When the reaction O-H* + HfCl4 → O-HfCl3* + HCl at a full inhibitor layer of CF3C2H4SH (bound by CF3C2H4SH + OH* → C3H4SF3* + H2O; 3.3 per nm²), less one molecule per cell, on amorphous HfO2 with 6.7×10¹⁴ OH/cm² (1.19 nm² supercell, gas pressure 10 Pa) is calculated with transition-state theory on r²SCAN+rVV10 (remark: not checked against measurements; one patch of a glass that a learned potential made; with estimated vibrations), the log10 of the rate constant of desorption of the gaseous product in s⁻¹ (250 °C) is 11.9 and the log10 of the reaction probability per collision (250 °C) is 0.0.